Simulation summary

crystal & case & theory & remark & result \\
\hline
gas-phase reaction CoCp2 + H2 → CoCpH + CpH & - & transition-state theory on r²SCAN-D4//PBE0-D3(BJ) & not checked against measurements; the saddle lies below the separated products; a ground state's spin is unsure; the products need a change of spin; oxidative addition wasn't searched & log10 of the rate per molecule in s⁻¹ under 100 Pa of the co-reactant (200 °C) -10.8; log10 of the rate per molecule in s⁻¹ under 100 Pa of the co-reactant (300 °C) -7.2; log10 of the rate per molecule in s⁻¹ under 100 Pa of the co-reactant (400 °C) -5.5 \\
the gas-phase reaction Rh(EtCp)(C2H4)2 + H2 → RhH(C2H4)2 + EtCpH & - & transition-state theory on CCSD(T)//PBE0-D3(BJ) & not checked against measurements; the saddle lies below the separated products; oxidative addition wasn't searched & log10 of the rate per molecule in s⁻¹ under 100 Pa of the co-reactant (200 °C) -15.8; log10 of the rate per molecule in s⁻¹ under 100 Pa of the co-reactant (300 °C) -12.3; log10 of the rate per molecule in s⁻¹ under 100 Pa of the co-reactant (400 °C) -9.9 \\
gas-phase reaction Ge(NEt2)4 + H2O → Ge(NEt2)3(OH) + HNEt2 & - & transition-state theory on r²SCAN-D4//PBE0-D3(BJ) & not checked against measurements; the barrier from the reactants' complex may be much higher & log10 of the rate per molecule in s⁻¹ under 100 Pa of the co-reactant (200 °C) -6.1; log10 of the rate per molecule in s⁻¹ under 100 Pa of the co-reactant (300 °C) -4.8; log10 of the rate per molecule in s⁻¹ under 100 Pa of the co-reactant (400 °C) -3.8 \\
the gas-phase reaction In(OiPr)3 + H2O → In(OH)(OiPr)2 + iPrOH & - & transition-state theory on ωB97M-V//PBE0-D3(BJ) & not checked against measurements; the saddle lies below the separated products; the reactants first form a complex; the barrier from the reactants' complex may be much higher & log10 of the rate per molecule in s⁻¹ under 100 Pa of the co-reactant (400 °C) 6.4 \\
gas-phase reaction InMe2(OiPr) + HF → InMeF(OiPr) + CH4 & - & transition-state theory on CCSD(T)//PBE0-D3(BJ) & not checked against measurements; the barrier from the reactants' complex may be much higher & log10 of the rate per molecule in s⁻¹ under 100 Pa of the co-reactant (200 °C) -1.3; log10 of the rate per molecule in s⁻¹ under 100 Pa of the co-reactant (300 °C) -0.6; log10 of the rate per molecule in s⁻¹ under 100 Pa of the co-reactant (400 °C) -0.1 \\
the gas-phase reaction RuF3 + H2 → RuHF2 + HF & - & transition-state theory on PBE0-D3(BJ) & not checked against measurements; oxidative addition wasn't searched & log10 of the rate per molecule in s⁻¹ under 100 Pa of the co-reactant (200 °C) 0.3; log10 of the rate per molecule in s⁻¹ under 100 Pa of the co-reactant (300 °C) 1.0; log10 of the rate per molecule in s⁻¹ under 100 Pa of the co-reactant (400 °C) 1.4 \\
gas-phase reaction La(NMe2)3 + NH3 → La(NH2)(NMe2)2 + HNMe2 & - & transition-state theory on PBE0-D3(BJ) & not checked against measurements; the saddle lies below the separated products; the reactants first form a complex; the barrier from the reactants' complex may be much higher; at the collision or kT/h limit & log10 of the rate per molecule in s⁻¹ under 100 Pa of the co-reactant (200 °C) 7.0 \\
gas-phase reaction TiCl4 + NH3 → TiCl3(NH2) + HCl & - & transition-state theory on r²SCAN-D4//PBE0-D3(BJ) & not checked against measurements; the barrier from the reactants' complex may be much higher & log10 of the rate per molecule in s⁻¹ under 100 Pa of the co-reactant (200 °C) -4.4; log10 of the rate per molecule in s⁻¹ under 100 Pa of the co-reactant (300 °C) -3.1; log10 of the rate per molecule in s⁻¹ under 100 Pa of the co-reactant (400 °C) -2.1 \\
gas-phase reaction AlMe2(OiPr) + HF → AlMe2F + iPrOH & - & transition-state theory on ωB97M(2)//PBE0-D3(BJ) & not checked against measurements; the reactants first form a complex; the barrier from the reactants' complex may be much higher & log10 of the rate per molecule in s⁻¹ under 100 Pa of the co-reactant (200 °C) 6.7; log10 of the rate per molecule in s⁻¹ under 100 Pa of the co-reactant (300 °C) 6.0; log10 of the rate per molecule in s⁻¹ under 100 Pa of the co-reactant (400 °C) 5.5 \\
gas-phase reaction MoBr4 + H2 → MoHBr3 + HBr & - & transition-state theory on ωB97M(2)//ωB97M-V & not checked against measurements; oxidative addition wasn't searched & log10 of the rate per molecule in s⁻¹ under 100 Pa of the co-reactant (200 °C) -9.1; log10 of the rate per molecule in s⁻¹ under 100 Pa of the co-reactant (300 °C) -6.6; log10 of the rate per molecule in s⁻¹ under 100 Pa of the co-reactant (400 °C) -4.9 \\
gas-phase reaction Ru(MeCp)(dmpd) + NH3 → Ru(MeCp)(NH2) + Hdmpd & dmpd: 2,4-dimethylpentadienyl & transition-state theory on ωB97M(2)//PBE0-D3(BJ) & not checked against measurements; the saddle lies below the separated products; the barrier from the reactants' complex may be much higher & log10 of the rate per molecule in s⁻¹ under 100 Pa of the co-reactant (200 °C) -16.4; log10 of the rate per molecule in s⁻¹ under 100 Pa of the co-reactant (300 °C) -11.8; log10 of the rate per molecule in s⁻¹ under 100 Pa of the co-reactant (400 °C) -8.5 \\
gas-phase reaction InEt2(hmds) + H2O → InEt(hmds)(OH) + C2H6 & hmds: bis(trimethylsilyl)amido & transition-state theory on ωB97M(2)//PBE0-D3(BJ) & not checked against measurements; the barrier from the reactants' complex may be much higher & log10 of the rate per molecule in s⁻¹ under 100 Pa of the co-reactant (200 °C) -4.5; log10 of the rate per molecule in s⁻¹ under 100 Pa of the co-reactant (300 °C) -3.3; log10 of the rate per molecule in s⁻¹ under 100 Pa of the co-reactant (400 °C) -2.5 \\
gas-phase reaction Ga(Me-amd) + H2O → Ga(OH) + HMe-amd & Me-amd: N,N'-dimethylacetamidinato & transition-state theory on PBE0-D3(BJ) & not checked against measurements; the saddle lies below the separated products; the reactants first form a complex; the barrier from the reactants' complex may be much higher & log10 of the rate per molecule in s⁻¹ under 100 Pa of the co-reactant (200 °C) 4.2; log10 of the rate per molecule in s⁻¹ under 100 Pa of the co-reactant (300 °C) 3.8; log10 of the rate per molecule in s⁻¹ under 100 Pa of the co-reactant (400 °C) 3.5 \\
gas-phase reaction Ti(OEt)4 + H2O → Ti(OH)(OEt)3 + EtOH & - & transition-state theory on PBE0-D3(BJ) & not checked against measurements; the saddle lies below the separated products; the barrier from the reactants' complex may be much higher & log10 of the rate per molecule in s⁻¹ under 100 Pa of the co-reactant (200 °C) 0.1; log10 of the rate per molecule in s⁻¹ under 100 Pa of the co-reactant (300 °C) 0.3; log10 of the rate per molecule in s⁻¹ under 100 Pa of the co-reactant (400 °C) 0.6 \\
the gas-phase reaction VCl4 + H2O → VCl3(OH) + HCl & - & transition-state theory on r²SCAN-D4//PBE0-D3(BJ) & not checked against measurements; the barrier from the reactants' complex may be much higher & log10 of the rate per molecule in s⁻¹ under 100 Pa of the co-reactant (200 °C) -0.3; log10 of the rate per molecule in s⁻¹ under 100 Pa of the co-reactant (300 °C) 0.3; log10 of the rate per molecule in s⁻¹ under 100 Pa of the co-reactant (400 °C) 0.8 \\
gas-phase reaction Ti(NMe2)4 + NH3 → Ti(NH2)(NMe2)3 + HNMe2 & - & transition-state theory on ωB97M(2)//PBE0-D3(BJ) & not checked against measurements; the barrier from the reactants' complex may be much higher & log10 of the rate per molecule in s⁻¹ under 100 Pa of the co-reactant (200 °C) -3.7; log10 of the rate per molecule in s⁻¹ under 100 Pa of the co-reactant (300 °C) -2.6; log10 of the rate per molecule in s⁻¹ under 100 Pa of the co-reactant (400 °C) -1.8 \\